Calculated properties

[vdW-DF-cx] KNaCdSnS₄ (space group No. 82) (remark: doubtful: it relaxed to a cell whose proportions differ from the given one's by over 8%): formation energy = -1.0 eV per atom